Q: What does HSE06 + Boltzmann transport with a constant mean free path give for Ga₆Y (P4/nbm, No. 125) (r2SCAN-relaxed structure) (remark: the same calculation in r2SCAN missed its lab check; so anisotropic that a polycrystal's value can lie far from the mean)?
A: The ordinary weak-field Hall coefficient at 295 K (negative if electron-like) (field along a) is -5.19 ×10⁻¹⁰ m³/C, the ordinary weak-field Hall coefficient at 295 K (negative if electron-like) (field along c) is 0.577 ×10⁻¹⁰ m³/C and the ordinary weak-field Hall coefficient at 295 K (negative if electron-like) (averaged over directions) is -3.27 ×10⁻¹⁰ m³/C.

Task: estimate the r2SCAN meta-GGA result for the B-Mg pair (BGa–MgGa) in GaN (gallium nitride) (charge -1, C1 symmetry, local vibrational mode: the 4th highest of 8, in a phonon gap) (remark: its lab check passed, but had no case like this).
Answer: harmonic wavenumber 524 cm-1

Task: estimate the PBEsol on r2SCAN geometries result for W diffusion via vacancies in TaSi₂ (tantalum disilicide) (P6₂22, No. 180) (substitutional on the Ta site, paired with V_Ta) (remark: not checked against measurements).
Answer: solute-vacancy binding energy (positive if they attract) 0.20 eV

Task: estimate the r2SCAN meta-GGA result for H_i near the a-HfO₂/a-In₃GaZn₂O₈ interface (6.2 Å inside a-HfO₂ from interface 2, coordinated by 1 O (q = +1) or 3 Hf (q = -1), EF = EV of a-In₃GaZn₂O₈, H₂ molecule reference) (remark: one site in one model; the H stays a proton, with its electrons on the stack's own atoms; a charge may be bound only by the small cell; not checked against measurements).
Answer: formation energy (charge 0) 2.62 eV

Q: What does TASK give for B2 CdAu (Pm3̄m, No. 221) (remark: not checked against measurements; the lattice has imaginary phonons at 295 K in one or more functionals)?
A: The ballistic conductance per area (across the (001) plane) is 0.809 ×10¹⁵ S/m², the ballistic conductance per area (across the (110) plane) is 0.795 ×10¹⁵ S/m², the ballistic conductance per area (across the (111) plane) is 0.825 ×10¹⁵ S/m² and the ballistic conductance per area (mean over all planes) is 0.805 ×10¹⁵ S/m².

Task: estimate the HSE06 on r2SCAN geometries result for a Ga atom (bonded to 4 O at 1.85 to 1.90 Å) in amorphous In-Ga-Zn oxide (In:Ga:Zn = 1:1:4) (defect-free, quenched sample 2) (remark: such values missed their lab check; a learned potential made the glass).
Answer: quadrupole coupling C_Q of ⁷¹Ga 21.4 MHz

Q: What does optB88-vdW//rev-vdW-DF2 give for cyclo[C(CHCH₃)CHCHCHCH]_ad + O_ad → cyclo[C(CHCH₂)CHCHCHCH]_ad + OH_ad on the (110) surface of Mo (remark: the same calculation in rev-vdW-DF2 missed its lab check)?
A: The activation barrier from the separately adsorbed reactants is 1.19 eV.

Task: estimate the HSE06 (relaxed in HSE06) result for nitrogen substituting for oxygen in amorphous indium gallium zinc oxide (In:Ga:Zn = 1:1:2) (O position with first-shell Ga at 1.79, 1.85 Å and Zn at 1.94 Å in the undefected host, EF at the CB minimum, (1/2)N₂ and (1/2)O₂ as energy references) (remark: a learned potential made the glass; not checked against measurements, and a related check on crystals missed; one site in one model).
Answer: formation energy (charge +1) 5.34 eV, formation energy (charge 0) 4.65 eV and formation energy (charge -1) 3.50 eV

Q: What does r2SCAN + T-matrix and Boltzmann transport give for Ba incorporated on the Al sublattice (BaAl) in α-alumina (1E20 defects/cm3 of charge -1, Ba relaxes away from the ideal site, phonon scattering by carriers not included) (remark: this method missed its lab check on dopants that give free carriers)?
A: The mean phonon-defect scattering rate from the mass change alone (2 THz) is 1.7 ns⁻¹, the mean phonon-defect scattering rate from the mass change alone (3 THz) is 18 ns⁻¹, the mean phonon-defect scattering rate from the mass change alone (4 THz) is 210 ns⁻¹, the mean phonon-defect scattering rate from the mass change alone (6 THz) is 120 ns⁻¹, the mean phonon-defect scattering rate from the mass change alone (8 THz) is 75 ns⁻¹ and the mean phonon-defect scattering rate from the mass change alone (12 THz) is 43 ns⁻¹.

Q: What does PBE0-D3(BJ)/SMD//B3LYP-D4 give for the reaction Br₂ + In(OH)₂(NH₂)(H₂O) → NH₂Br + InBr(OH)₂(H₂O) in aqueous solution (1 M undissociated species in pure water, implicit solvent only) (remark: checked against only a few measurements)?
A: The Gibbs energy of reaction at 25 °C is -23.7 kJ/mol.

Q: What does DFT (PBEsol) give for In migration by the vacancy mechanism in Cu (Fm-3m) (path: the lowest for long-range travel, on Cu's site, paired with a vacancy of Cu)?
A: The migration barrier is 0.87 eV.

Task: estimate the r2SCAN+rVV10 result for the WN(0001)/w-Al₀.₆₇Sc₀.₃₃N(0001)/WN(0001) junction in short circuit with N termination of both electrodes (8 cation planes thick, ordered alloy with zigzag chains of the rarer cation, NiAs-type WN strained to fit the film, abrupt single-domain model, planes counted from the interface that the polarization points away from) (remark: not checked against measurements; an electrode reconstructed).
Answer: density of states at the Fermi level in cation plane 7 0.0030 per eV per cation and density of states at the Fermi level in cation plane 8 0.0029 per eV per cation

Task: estimate the CCSD(T)//PBE0-D3(BJ) result for the gas-phase reaction Zr(NMe2)3(OEt) → ZrH(NMe2)3 + MeCHO (remark: not checked against measurements).
Answer: reaction enthalpy at 298 K 230.1 kJ/mol

Task: estimate the scalar-relativistic LDA result for an isolated Ne⁰–Cu⁰ atom pair (lowest-energy electronic solution found, vs. two non-interacting atoms) (remark: not checked against measurements).
Answer: interaction energy (0.45 Å apart) 768.3 eV, interaction energy (0.5 Å apart) 556.3 eV, interaction energy (0.6 Å apart) 311.7 eV, interaction energy (0.7 Å apart) 186.6 eV, interaction energy (0.8 Å apart) 115.2 eV and interaction energy (0.9 Å apart) 70.04 eV

Task: estimate the CCSD(T)//ωB97X-D3(BJ) result for the gas-phase dissociative electron attachment e⁻ + Ga(NMe3) → Ga⁻ + NMe3 (remark: not checked against measurements; an atom's spin-orbit lowering may be too small).
Answer: thermochemical threshold energy at 0 K 0.25 eV

Task: estimate the HSE06 (partly with r2SCAN force constants) + T-matrix and Boltzmann transport result for P on Si's site in β-Si3N4 (P63/m) (charge -1, P relaxed off the site, like an interstitial beside a vacancy, no free-carrier scattering, 1e20 defects/cm³, averaged over directions) (remark: the same calculation in r2SCAN missed its lab check on dopants that give free carriers; the defect's scattering is probably a little low; this method makes the pure crystal's conductivity far too high).
Answer: lattice thermal conductivity at 300 K (free paths limited by boundaries to 20 nm) 18.3 W/(m K), lattice thermal conductivity at 300 K (free paths limited by boundaries to 100 nm) 37.4 W/(m K) and lattice thermal conductivity at 300 K (free paths limited by boundaries to 1000 nm) 72.4 W/(m K)